Computed values

Crystal	System	Method	Remark	Result
m-HfO2(-111) carrying 2.3 terminal OH/nm², 2.3 bridging OH/nm² and 2.3 H2O/nm²	reaction O-H* + Zr(NMe2)4 → O-Zr(NMe2)3* + HNMe2 (first ligand exchange), cell cross-section 1.31 nm² parallel to the surface	ωB97M-V//r2SCAN+rVV10	r2SCAN+rVV10 missed its lab check on barriers; a barrierless path may exist; other bonds change too	ΔE‡ (from the adsorbed state) 0.03 eV; transition state energy with respect to the isolated reactants -1.66 eV; activation energy of the reverse reaction starting from the adsorbed products 0.36 eV
α-cristobalite SiO2(101) with 4.9 single silanols per nm²	band of the Si-O stretch of OH bonded to Hf and Si (one mode per cell) at the reacting site before the step Hf-O-H* + SiMe3(NMe2) → Hf-O-SiMe3* + HNMe2 (earlier: HfCl4 binds at O-H and loses Cl as HCl, then H2O replaces the grafted group's Cl with OH, releasing HCl (three times)), 1.6 nm² cell	GGA-PBEsol	not checked against measurements	IIR per cell (E ⊥ surface) 33 km/mol